First-principles data

compound & symmetry & case & functional & bulk modulus [GPa] \\
\hline
SrAuIn6 & P4/mmm, tetragonal & - & r²SCAN & 49 \\
Re8CuAl5 & P4mm, tetragonal & - & r²SCAN & 250 \\
AlSiP3 & Pnma, orthorhombic & - & r2SCAN+rVV10 & 80 \\
Ba2H3I & P-3m1, trigonal & - & r²SCAN & 29 \\
K2AgAuTe2 & C2/m, monoclinic & - & r²SCAN & 15 \\
OsSb3 & Im-3, cubic & - & GGA-PBEsol & 102 \\
MnNiAl2 & Fm-3m & no spin & r²SCAN & 181 \\
Zn8Bi3Sb13 & P1, triclinic & - & r2SCAN+rVV10 & 45 \\